Simulation summary

Within DD-PBE0 on HSE06 geometries, a vacant Al site in α-Al₂O₃ (charge 0, spin 3/2, about C3 symmetry, nucleus: Al with 6 O at 1.86 to 1.97 Å, 3.0 Å from the atom with the most spin, mean of 3 alike) (remark: the ground state is unsure) is found to have a quadrupole coupling eQVzz/h of ²⁷Al of 1.42 MHz and a net spin on the atom (in its Voronoi cell) of -0.002 electrons. C at an interstitial site in 2H-AlN (charge +3, spin 1/2, about C3v symmetry, nucleus: Al with 4 N at 1.87 to 1.92 Å, 3.94 Å from the atom with the most spin, mean of 3 alike) was studied in HSE06 (remark: this charge is never the stable one; a lower, rearranged state exists), where its quadrupole coupling eQVzz/h of ²⁷Al equals 4.00 MHz, its field-gradient asymmetry η equals 0.59 and its net spin on the atom (in its Voronoi cell) equals 0.002 electrons.